crystal	case	functional	remark	calculated mean energy of the Sb p level in the gap (above the valence band edge) [eV]	calculated bottom of the Sb p level in the gap (above the valence band edge) [eV]	calculated top of the Sb p level in the gap (above the valence band edge) [eV]	filling of the Sb p level in the gap [%]	share on Sb of the Sb p level in the gap [%]
GaN (P63mc) with Sb on 2.78% of the N sites (1.2×10²¹ cm⁻³)	periodic array of neutral dopants, at the undoped r2SCAN lattice, no spin-orbit coupling	LAK on r2SCAN geometries	not checked against measurements	0.87	0.45	1.33	100	38